CaCrF5 (C2/c), Br substituting for F (site 2 of 3), 1 in 20 | PBEsol+DMFT | largest screened d-shell local moment in the paramagnetic phase 2.962 μB | instantaneous d-shell moment (maximum over sites) 3.066 μB
Co3Ti2Sc (P4/mmm, tetragonal), neutral cobalt-on-titanium antisite defect, 24-atom cell, from the pure elements | MACE-MPA-0 (machine-learned potential) | defect formation energy 1.34 eV
CaBa (P4/nmm, tetragonal), (101) face, 8.3 Å film | WC (remark: doubtful: it includes the strain energy of another functional's geometry) | surface energy per unit area 0.44 J/m²
ZnHgMgCdS4 (C2, monoclinic) | HSE06 (remark: doubtful: it includes the strain energy of another functional's geometry) | formation energy referenced to the C2 phases of CdHg2ZnS4 and CdMg2ZnS4 1.610 meV atom⁻¹
BaNiO3 (P63mc), Se substituting for Ni, 1 in 6 | r2SCAN | calculated max. energy gap near EF 0.850 eV | calculated occupied-unoccupied gap 0.850 eV
Ir2Cu3Al5 (C2/m), neutral Ir interstitial, 30-atom cell | PBEsol | DOS within ~0.4 eV of EF 0.324 states/eV per atom
Pd7Cr3 (C2/m, monoclinic) | r2SCAN (remark: not the ground state) | a-axis lattice constant 14.05 angstrom | b 3.963 angstrom | c-axis length 5.484 angstrom | ρ 10.11 g/cm^3 | average nearest-neighbor distance ⟨dNN⟩ 2.668 angstrom | interaxial angle β in the conventional cell 104.2 °
Zn5Pb5Se8Te2 (P1, triclinic), sulfur substituting for selenium (site 8 of 8), 1 in 16 | BEEF-vdW (remark: doubtful: it includes the strain energy of another functional's geometry) | substitution energy E_sub -0.08 eV